First-principles data

Calculations on Cu on B's site in BN (space group F-43m) (charge +1, spin 3/2, about Td symmetry, nucleus: Cu with 4 N at 1.80 Å, part of the defect and with the most spin) with HSE06 (remark: transition-metal guests' couplings missed their lab check; much of the isotropic part may be the PAW potential's error; the orbital term is left out, and may be large) yield an isotropic hyperfine coupling constant a_iso for ⁶³Cu of -238 MHz.